r²SCAN-D4//ωB97X-D3(BJ) predicts that the reactant complex of the gas-phase abstraction Al(CH3CH(CH3)O)(CH3)2 + F → Al(CH3CH(CH3)O)(CH2)(CH3) + HF (doublet) (remark: not checked against measurements) has a ΔH_298 with respect to the isolated reactants of -369.1 kJ mol⁻¹. PBE0-D3(BJ)//ωB97X-D3(BJ) gives the post-reaction complex of the ligand exchange Ta(CH₃)₃Cl₂ + AlCl₃ → Ta(CH₃)₂Cl₃ + Al(CH₃)Cl₂ in the gas phase (singlet) (remark: not checked against measurements) a ΔH_298 with respect to the isolated reactants of -83.1 kJ mol⁻¹. ωB97M-V//ωB97X-D3(BJ) predicts that an intermediate of the gas-phase oxidative addition IrCp + CH4 → IrH(CH3)Cp (triplet, with both the old and the new bonds) (remark: not checked against measurements; strong spin-orbit coupling is left out) has a ΔH_298 with respect to the isolated reactants of -78.0 kJ mol⁻¹. r²SCAN-D4//ωB97X-D3(BJ) predicts that the product complex of the gas-phase ligand exchange InF3 + BCl3 → InClF2 + BCl2F (singlet) (remark: not checked against measurements) has a ΔH_298 with respect to the isolated reactants of -194.1 kJ mol⁻¹. PW6B95-D3(BJ)//ωB97X-D3(BJ) predicts that the post-reaction complex of the ligand exchange Hf(CH₃O)₄ + Zn(C₂H₅)₂ → Hf(C₂H₅)(CH₃O)₃ + Zn(C₂H₅)(CH₃O) in the gas phase (singlet) (remark: not checked against measurements) has a ΔH_298 with respect to the isolated reactants of -51.3 kJ mol⁻¹. ωB97M-V//ωB97X-D3(BJ) gives the precursor complex in the gas-phase ligand metathesis of RuHCl₃ with BH₃ giving RuH₂Cl₂ and BH₂Cl (singlet) (remark: not checked against measurements; a ground state's spin is unsure) a ΔH_298 with respect to the isolated reactants of -55.3 kJ mol⁻¹. r²SCAN-D4//ωB97X-D3(BJ) gives the reactant complex of the gas-phase abstraction Al(N(CH₃)₂)3 + CH₃ → Al(CH₃NCH₂)(N(CH₃)₂)2 + CH₄ (doublet) (remark: not checked against measurements) a ΔH_298 with respect to the isolated reactants of -111.9 kJ mol⁻¹. r²SCAN-D4//ωB97X-D3(BJ) gives an intermediate of the gas-phase ligand exchange RhF6 + SiH2I2 → RhF5I + SiH2FI (quartet, whose only reacting bonds are the old Rh-F and the new Si-F) (remark: not checked against measurements) a ΔH_298 with respect to the isolated reactants of -161.9 kJ mol⁻¹. r²SCAN-D4//ωB97X-D3(BJ) predicts that the product complex of the gas-phase ligand exchange VOCl3 + AlI3 → VOCl2I + AlClI2 (singlet) (remark: not checked against measurements) has a ΔH_298 with respect to the isolated reactants of -87.5 kJ mol⁻¹. PBE0-D3(BJ)//ωB97X-D3(BJ) predicts that the reactant complex of the gas-phase abstraction Cu(Me-amd) + O → Cu(CH3NC(CH2)NCH3) + OH (triplet; Me-amd: N,N'-dimethylacetamidinate) (remark: not checked against measurements) has a ΔH_298 with respect to the isolated reactants of -265.7 kJ mol⁻¹. PW6B95-D3(BJ)//ωB97X-D3(BJ) predicts that the exit-channel complex of the protolysis Ta(CH₃O)₅(g) + HCl(g) → Ta(CH₃O)₄Cl(g) + CH₃OH(g) (singlet) (remark: not checked against measurements) has a ΔH_298 with respect to the isolated reactants of -97.9 kJ mol⁻¹. PW6B95-D3(BJ)//ωB97X-D3(BJ) gives the pre-reaction complex of the gas-phase protonolysis MoOCl₃ + CH₃CH(CH₃)OH → MoO(CH₃CH(CH₃)O)Cl₂ + HCl (doublet) (remark: not checked against measurements) a ΔH_298 with respect to the isolated reactants of -104.0 kJ mol⁻¹. PBE0-D3(BJ)//ωB97X-D3(BJ) predicts that the reactant complex of the gas-phase abstraction Ru(EtCp)2 + F → Ru(cyclo[C(CHCH3)CHCHCHCH])(EtCp) + HF (doublet) (remark: not checked against measurements) has a ΔH_298 with respect to the isolated reactants of -165.3 kJ mol⁻¹. ωB97M-V//ωB97X-D3(BJ) predicts that the gas-phase adduct of RuF₅ with SiHCl₃ preceding the silylation step that forms Ru(SiCl₃)F₄ and HF (quartet) (remark: not checked against measurements) has a ΔH_298 with respect to the isolated reactants of -75.8 kJ mol⁻¹. r²SCAN-D4//ωB97X-D3(BJ) predicts that the product complex of the gas-phase ligand exchange SiH3N(CH3)2 + In(CH3)3 → SiH2(CH3)(N(CH3)2) + InH(CH3)2 (singlet) (remark: not checked against measurements) has a ΔH_298 with respect to the isolated reactants of -96.3 kJ mol⁻¹. r²SCAN-D4//ωB97X-D3(BJ) gives the precursor complex in the gas-phase ligand metathesis of SiH₃N(CH₃)₂ with SnCl₄ giving SiH₂ClN(CH₃)₂ and SnHCl₃ (singlet) (remark: not checked against measurements) a ΔH_298 with respect to the isolated reactants of -44.6 kJ mol⁻¹. ωB97M-V//ωB97X-D3(BJ) gives the Ga(CH₂)(CH₃)₂···OH complex in the exit channel of the gas-phase abstraction reaction between Ga(CH₃)₃ and atomic oxygen (triplet) (remark: not checked against measurements) a ΔH_298 with respect to the isolated reactants of -159.7 kJ mol⁻¹. ωB97M-V//ωB97X-D3(BJ) predicts that the Al(CH₃)(NH₂)₂···NH₃ precursor complex on the gas-phase protolysis pathway to Al(NH₂)₃ + CH₄ (singlet) (remark: not checked against measurements) has a ΔH_298 with respect to the isolated reactants of -76.6 kJ mol⁻¹. ωB97M-V//ωB97X-D3(BJ) predicts that the reactant complex of the gas-phase protolysis TaH2Cp2F + HF → TaHCp2F2 + H2 (singlet) (remark: not checked against measurements) has a ΔH_298 with respect to the isolated reactants of -54.4 kJ mol⁻¹. r²SCAN-D4//ωB97X-D3(BJ) gives the product complex of the gas-phase ligand exchange Ru(Me-amd)2(CO)2 + AlCl3 → Ru(Me-amd)Cl(CO)2 + Al(Me-amd)Cl2 (singlet; Me-amd: N,N'-dimethylacetamidinate) (remark: not checked against measurements) a ΔH_298 with respect to the isolated reactants of -188.0 kJ mol⁻¹. r²SCAN-D4//ωB97X-D3(BJ) gives the VCl₄···H₂O₂ precursor complex on the gas-phase protolysis pathway to V(OOH)Cl₃ + HCl (doublet) (remark: not checked against measurements) a ΔH_298 with respect to the isolated reactants of -37.7 kJ mol⁻¹. PBE0-D3(BJ)//ωB97X-D3(BJ) predicts that an intermediate of the gas-phase ligand exchange RhCl3 + GeH4 → RhHCl2 + GeH3Cl (singlet, whose only reacting bonds are the old Rh-Cl and the new Rh-H) (remark: not checked against measurements; a ground state's spin is unsure) has a ΔH_298 with respect to the isolated reactants of -91.9 kJ mol⁻¹. r²SCAN-D4//ωB97X-D3(BJ) predicts that the pre-reaction complex of the gas-phase protonolysis WOCl₄ + HN(CH₃)₂ → WO(N(CH₃)₂)Cl₃ + HCl (singlet) (remark: not checked against measurements) has a ΔH_298 with respect to the isolated reactants of -96.8 kJ mol⁻¹. ωB97M-V//ωB97X-D3(BJ) predicts that an intermediate of the gas-phase protolysis WH2Cp2 + PH3 → WH2(PH2)Cp + CpH (singlet, whose only reacting bonds are the old W-C and the new W-P) (remark: not checked against measurements) has a ΔH_298 with respect to the isolated reactants of 149.2 kJ mol⁻¹. r²SCAN-D4//ωB97X-D3(BJ) gives the product complex of the gas-phase abstraction Al(CH3CH(CH3)O)(CH3)2 + CF3 → Al(CH3CH(CH2)O)(CH3)2 + CHF3 (doublet) (remark: not checked against measurements) a ΔH_298 with respect to the isolated reactants of -37.2 kJ mol⁻¹. PBE0-D3(BJ)//ωB97X-D3(BJ) gives the Rh(NH₂)Cl₂···NH₃ precursor complex on the gas-phase protolysis pathway to Rh(NH₂)₂Cl + HCl (triplet) (remark: not checked against measurements) a ΔH_298 with respect to the isolated reactants of -155.5 kJ mol⁻¹. PBE0-D3(BJ)//ωB97X-D3(BJ) predicts that the Zr(OH)F₃···H₂O precursor complex on the gas-phase protolysis pathway to Zr(OH)₂F₂ + HF (singlet) (remark: not checked against measurements) has a ΔH_298 with respect to the isolated reactants of -59.0 kJ mol⁻¹. PBE0-D3(BJ)//ωB97X-D3(BJ) predicts that an intermediate in the gas-phase exchange of ligands between InH₂Cl and BH₃ to give InH₃ and BH₂Cl (singlet, with both the old and the new bonds) (remark: not checked against measurements) has a ΔH_298 with respect to the isolated reactants of -93.7 kJ mol⁻¹. r²SCAN-D4//ωB97X-D3(BJ) gives the pre-reaction complex of the gas-phase protonolysis WOF₄ + CH₃C(O)OH → WO(CH₃C(O)O)F₃ + HF (singlet) (remark: not checked against measurements) a ΔH_298 with respect to the isolated reactants of -96.1 kJ mol⁻¹. PW6B95-D3(BJ)//ωB97X-D3(BJ) predicts that the Ti(CH₃O)₂Cl₂···CH₃OH precursor complex on the gas-phase protolysis pathway to Ti(CH₃O)₃Cl + HCl (singlet) (remark: not checked against measurements) has a ΔH_298 with respect to the isolated reactants of -46.5 kJ mol⁻¹. PBE0-D3(BJ)//ωB97X-D3(BJ) predicts that the reactant complex of the gas-phase insertion Ta(CH3)3Cl2 + SiCl2 → Ta(SiCl2CH3)(CH3)2Cl2 (singlet) (remark: not checked against measurements) has a ΔH_298 with respect to the isolated reactants of -19.2 kJ mol⁻¹. PW6B95-D3(BJ)//ωB97X-D3(BJ) gives the exit-channel complex of the gas-phase Nb(CH₃O)₅ + OH → Nb(CH₃O)₄(HCHO) + H₂O abstraction (doublet) (remark: not checked against measurements) a ΔH_298 with respect to the isolated reactants of -147.2 kJ mol⁻¹.